Simulation summary

Formula & Space group & System & Theory & Remark & Result \\
\hline
Sr4HfO6 & R-3c & neutral H interstitial, 44-atom cell & r²SCAN & - & largest on-site spin moment 0.041 μB \\
Ag₂MoBr₆ & - & neutral molybdenum antisite on the silver site in a sheet, 36-atom cell, from the pure elements & HSE06 & doubtful: it includes the strain energy of another functional's geometry & formation energy -1.97 eV \\
LiZrRhSn & F-43m & - & N12 & - & computed minimum direct band gap 1.813 eV \\
Ag₃AsSe₄ & No. 31 & (100)-oriented surface, 15.9 Å film & revTPSS & - & ionisation energy 5.11 eV \\
SrPtTeO₆ & No. 149 & (11-20)-oriented surface, 7.9 Å film & MACE-MPA-0 (machine-learned potential) & - & surface energy σ 1.27 J/m² \\
IrRhGe₄ & No. 141 & (110)-oriented surface, 8.3 Å film & PBEsol & - & workfunction 4.73 eV \\
RhHg₂ & No. 123 & - & HSE06 & - & D(E) averaged from about 0.4 eV below to about 0.4 eV above EF 0.291 states/eV per atom \\
cubic perovskite BaNbO₃ & No. 221 & tantalum dopant on a niobium site, 1 in 7 & LDA & - & D(E) averaged from about 0.4 eV below to about 0.4 eV above EF 0.243 states/eV per atom \\
A15 Nb3Pt & Pm-3n & Ni substituting for Pt, 25% Ni & HSE06 & doubtful: the average over energy may be far from the value at the Fermi level itself, and can even change the other way & D(E) averaged from about 0.4 eV below to about 0.4 eV above EF 0.799 states/eV per atom \\
Mg₂RhAu & No. 123 & - & r²SCAN & - & D(E) averaged from about 0.2 eV below to about 0.2 eV above EF 0.273 states/eV per atom; avg. Fermi velocity vF 6.872 10⁵ m/s \\
Ba₄MgCuGe₄O₁₄ & No. 81 & - & MACE-MPA-0 (machine-learned potential) & - & average volume per atom 16.9 Å^3/atom \\
Pd5PtCu4 & P2/m & - & EAM (force field) & - & average volume per atom 13.8 Å^3/atom \\
RuNi₂Cu & No. 160 & (11-20)-oriented surface, 5.1 Å film & BLYP & doubtful & net magnetization 0.39 Bohr magnetons per atom \\
BaTiF₆ (barium fluorotitanate) & - & thin (11-20)-oriented layer, about 7 Å thick, with Cl for the outermost F & N12-SX & - & EA 4.80 eV \\
TiNb2Mo3 & Cmm2 & - & HSE06 & doubtful: it includes the strain energy of another functional's geometry & enthalpy of formation -0.01 eV per atom \\
V₃C & No. 62 & (010)-oriented surface, 9.8 Å film & PBEsol & - & workfunction 4.02 eV \\